Simulation summary

Compound  Space group  Functional  VB1–VB2 splitting [eV]
RbLiLa2O4  Cmcm  r2SCAN  0.00